Task: estimate the r2SCAN+rVV10 result for the reaction PH2* → PH* + H* (decomposition of an adsorbed fragment; the group's H moves to a surface Si atom that is two bonds from its site) at the two atoms of one dimer (Si-PH2 and Si-H) on otherwise clean Si(001)-2×1 with one C atom occupying the closest equivalent top site that is not bonded to the site (2.36 nm² cell) (remark: a bare dimer is flat rather than buckled in some state).
Answer: H-Si bond length of the newly formed bond in the product 1.49 Å